DFT results

AsB₂In₈PSb₈ in #21 | DFT (PBEsol) | E_form: 0.1 eV/atom